Formula  Space group  System  Method  Result
trigonal ordered ZrGe0.5Si0.5O4  P3, trigonal  +1.5% axial strain along [11-20] at fixed cross-section  PBEsol  average nearest-neighbor distance 1.730 Å; d_min(Ge–first shell) 1.741 Å; largest Ge–ligand distance in the first coordination shell 1.744 Å
cubic InLi3  Fm-3m, cubic  +3% axial strain along [110] at fixed cross-section  PBE  average nearest-neighbor distance 2.875 Å; d_min(In–first shell) 2.883 Å; largest In–ligand distance in the first coordination shell 2.930 Å
monoclinic ordered Ba0.5Sr0.5Hf0.5Ti0.5O3  Cm, monoclinic  -1% uniaxial strain parallel to [001]  PET-MAD-S 1.6 (machine-learned potential)  mean atomic volume 13.2 Å3/atom
Cr2Nb4C3  P-3m1  on the lattice of Ta2Nb4C3  PBEsol  largest local spin magnetic moment μ_spin 0.000 μB